Calculated properties

formula & case & method & remark & configuration-coordinate difference ΔQ between the q = 0 and q = -1 equilibrium geometries [amu^½ Å] & ΔR$_{max}$ between charge states 0 and -1 [angstrom] \\
\hline
monoclinic hafnium oxide & Sn$_{Hf}$ defect, total magnetization (μB): 0 for q = 0, 1 for q = -1 & DD-r2SCAN & one charge is never the lowest (negative U) & 2.15 & 0.20 \\